Calculated properties

AlN (aluminium nitride), boron-on-aluminum substitution (BAl), charge +1, spin 1/2, about Cs symmetry, nucleus: Al with 4 N at 1.88 to 1.90 Å, 4.62 Å from the atom with the most spin, mean of 2 alike by r2SCAN on HSE06 geometries (remark: the isotropic part lacks core polarization) → isotropic hyperfine parameter a for ²⁷Al 4.33 MHz, axial part b of the aluminum-27 hyperfine interaction (A∥ = A_iso + 2b) 1.23 MHz
amorphous phase of In-Ga-Zn-O with 1:2:1 cation stoichiometry, Zn atom (bonded to 4 O; 3.62 Å from the defect) at interstitial H (charge -1; as a hydroxyl; nearest metals Ga at 2.5 Å, Ga at 2.6 Å, Ga at 2.6 Å, In at 2.7 Å and Ga at 3.4 Å) by LAK on r2SCAN geometries (remark: such values missed their lab check; a learned potential made the glass; metals trap two of the electrons, and in HSE06 such forms are almost never as stable as charge +1; includes a lasting rearrangement of the glass; the sign means little, as η is near 1) → ⁶⁷Zn quadrupole coupling constant (C_Q) -19.8 MHz